Calculations on Mg2InSbO6 (R3) (-2% uniaxial strain along [0001]) with TASK yield a theoretical band gap of 4.13 eV.

Calculations on Rh5PtNi4 (P3m1) with HSE yield a theoretical band gap of 0.00 eV.

With HSE06@PBE, we obtain for Ga4Al3As7 (C2) (C2 order with 62% unlike pairs) a theoretical band gap of 1.81 eV.

With r²SCAN, we obtain for Hf2NbMo3 (R-3m) ((0001)-plane biaxial strain: +2%, cell clamped out of plane) a theoretical band gap of 0.00 eV.

With HSE, we obtain for Cd2SnZn2Te5 (P1) (Cm-ordered, unlike-pair fraction 37%) (remark: doubtful: the cells may differ in a second way, such as a distortion that only some of them made, so their differences needn't come from the stated change) a theoretical band gap of 1.45 eV.

Calculations on Mn3Sn (P6_3/mmc) (shear strain of +1.2% between the [0001] and [1-100] directions) with HSE yield a theoretical band gap of 0.00 eV.

With SCAN+rVV10, we obtain for Ir2BC3 (Fmm2) a theoretical band gap of 0.00 eV.

In the lab, unstrained Cu2CdGeSe4 (stannite, I-42m) shows a band gap of 1.29 eV (300 K, indirect). With GGA-PBEsol, we obtain for tetragonal Cu2CdGeSe4 (uniaxial [110] strain of -2.4%) a theoretical band gap of 0.00 eV.

With LDA, we obtain for WNbO4 (I4_1md) (same cell size and shape as WVO4) a theoretical band gap of 0.00 eV.

In experiments on unstrained CuCr2Se4 (spinel, Fd-3m), the band gap is 0 eV (metallic, no gap). With LDA, we obtain for CuCr2Se4 (Fd-3m) (-2.25% uniaxial strain along [111]) a theoretical band gap of 0.00 eV.

With rev-vdW-DF2, we obtain for WMoSSe2Te (P3m1) (biaxial ε∥ = +2%, (0001) plane) a theoretical band gap of 0.00 eV.

With HSE, we obtain for Sn2GeSeTe2 (P3m1) (biaxial ε∥ = -2%, (0001) plane) a theoretical band gap of 0.27 eV.